Simulation summary

PBE0-D3(BJ)//ωB97X-D3(BJ) gives Br⁺ fragment ion production via e⁻ + CuBr2 → CuBr + Br⁺ + 2e⁻ in the gas phase (remark: not checked against measurements; the double hybrid and the other functionals disagree) a thermochemical threshold at 0 K of 14.07 eV.

PBE0-D3(BJ)//ωB97X-D3(BJ) gives F⁻ production by DEA to gas-phase BF(OH)2 with B(OH)2 as the neutral fragment (remark: not checked against measurements) a thermochemical threshold at 0 K of 3.81 eV.

PBE0-D3(BJ)//ωB97X-D3(BJ) predicts that the gas-phase dissociative ionization e⁻ + BHCl → BCl⁺ + H + 2 e⁻ (remark: not checked against measurements) has a thermochemical threshold at 0 K of 12.58 eV.

ωB97M-V//ωB97X-D3(BJ) gives the gas-phase dissociative electron attachment e⁻ + S(OH)(OEt) → S(OH) + OEt⁻ (remark: not checked against measurements) a thermochemical threshold at 0 K of 1.18 eV.